Task: estimate the r2SCAN+rVV10 result for a 4-atom Sb cluster on bare AlN(10-10) (unreacted with the surface) (remark: this method missed its lab check).
Answer: energy of the heaped or upright form less the flat-lying form 1.26 eV

Task: estimate the ωB97M-V//PBE0-D3(BJ) result for the gas-phase reaction Zn(nBu)Cl → ZnCl + nBu (remark: this method missed its lab check).
Answer: enthalpy of bond dissociation at 298 K 294.6 kJ mol⁻¹, reaction Gibbs free energy at 298 K and 1 bar 244 kJ mol⁻¹, reaction Gibbs free energy at 500 K and 1 bar 208 kJ mol⁻¹ and reaction Gibbs free energy at 700 K and 1 bar 172 kJ mol⁻¹

Q: What does PBE0-D3(BJ) on r2SCAN+rVV10 geometries give for the reaction Si-C + H2S → Si-SH + H-C of one molecule with one Si-C bond in hydrogenated amorphous silicon carbonitride (SiCN:H) with 39% H (modelled as Si36N22C28H54) (lowest found in a search over such bonds) (remark: barely checked against measurements; the glass is a bond-switching model; probably about 0.2 eV too low, to judge by coupled cluster on molecules; a higher saddle may lie on the way)?
A: The relative TS energy ΔE_TS (w.r.t. the gas-phase reactant and guest-free glass) is 0.60 eV.

Q: What does DD-RSH-CAM give for B on Hf's site in 1T-HfS2 in P-3m1?
A: The shortest B–S bond length, q = +1 is 1.83 Å, the Δr(B) from the lattice site, q = +1 is 1.34 Å, the shortest B–S bond length, q = -1 is 1.84 Å and the Δr(B) from the lattice site, q = -1 is 1.23 Å.

Q: What does harmonic transition-state theory on r2SCAN+rVV10//rev-vdW-DF2 give for the reaction AlH3(N(CH3)3)* → AlH2(N(CH3)3)* + H* on Al/Sc-terminated Al3Sc(111) precovered with 6.9 Cl per nm² (1.16 nm² cell) (remark: the same calculation in rev-vdW-DF2 missed its lab check on clean surfaces' barriers; an adsorbed state may be short-lived; it may split as it lands; may be too fast, as any rise to the separated fragments isn't counted)?
A: The decadic logarithm of the forward rate coefficient in s⁻¹ at 200 °C is 10.3, the decadic logarithm of the forward rate coefficient in s⁻¹ at 300 °C is 10.8 and the decadic logarithm of the forward rate coefficient in s⁻¹ at 400 °C is 11.2.

Task: estimate the r2SCAN+rVV10 result for the band of the Si-H stretch of SiH bonded to three Si (4 modes per cell) on Si(100)-(2×1), with one OH and one H on each dimer, and every OH on the same side of the row (1.2 nm² cell).
Answer: min. harmonic freq. in the band 2146 1/cm and ω_harm (highest mode of the band) 2152 1/cm

Task: estimate the RPBE on rescaled PBEsol geometries result for the B step edge (close-packed, triangular microfacet) on the (111) face of nickel silicide (NiSi2) (fluorite structure, unreconstructed, terrace ending in a whole Si-Ni-Si layer, one layer high, from the vicinal (553) surface with terraces 14.3 Å wide, lowest-energy edge termination in PBEsol at midway chemical potentials, whose least coordinated atom is Ni with 6 neighbours, stoichiometric) (remark: the same calculation in r2SCAN+rVV10 missed its lab check; not converged with the slab's thickness or the k-mesh).
Answer: step energy per repeat unit along the edge 276 meV and step energy per unit length 71.2 meV/Å

Q: What does r2SCAN+rVV10 give for adsorbed SF4 on bare W(110) (coverage 0.88 per nm², intact) (remark: at best metastable, as a reacted form is lower in r2SCAN+rVV10)?
A: The distortion energy of the surface on adsorption is 0.05 eV, the adsorbate strain energy (distortion/interaction analysis) is 0.16 eV, the adsorbate-surface interaction energy E_int at the adsorbed geometry is -0.62 eV, the ΔE_c,nl on adsorption (nonlocal dispersion term) is -0.27 eV, the adsorption-induced change in zero-point energy is 0.00 eV and the highest harmonic ν̃ of the adsorbate is 836 1/cm.

Q: What does ωB97M-V//ωB97X-D3(BJ) give for the gas-phase dissociative electron attachment e⁻ + EtCpH → C6H7 (SMILES [CH2]C1=CC=CC1) + CH3⁻ (parent molecule: 1-ethylcyclopentadiene) (remark: not checked against measurements)?
A: The thermodynamic energy threshold E_thr at 0 K is 2.91 eV.

Q: What does r2SCAN+rVV10 give for monoclinic (P21/c) ZrO2 with Sc on 6.25% of the cation sites and Ta on 6.25% of the cation sites (stress-free, one quasi-random Zr28Sc2Ta2O64 cell) (remark: not checked against measurements)?
A: The pseudocubic short-axis length is 5.112 Å, the length of the middle pseudocubic axis is 5.215 Å and the length of the longest pseudocubic cell edge is 5.276 Å.

Task: estimate the optB88-vdW//PBE0-D3(BJ) result for the gas-phase reaction cyclo[C(CHCH2)CHCHCHCHCH] → cyclo[C(CHCH)CHCHCHCHCH] + H (remark: not checked against measurements).
Answer: ΔH_r(T = 298 K) 454.5 kJ mol⁻¹

Task: estimate the r2SCAN result for a near-interface C dangling bond with three Si back-bonds at SiO2 on both polar faces of 4H-SiC, in model 4 (1.0 Å into the 4H-SiC from interface 2, the C face, (000-1), of 4H-SiC against SiO2) (remark: one site in one model; shallow levels aren't counted).
Answer: q(E_F = E_VBM), 4H-SiC 0.00 e and defect charge state with the Fermi level at the conduction band edge of 4H-SiC -1 e